1. tetragonal YRh2Zn2 [P4/mbm]: r2SCAN-L density of states within about 0.2 eV of the Fermi level 0.320 states/eV per atom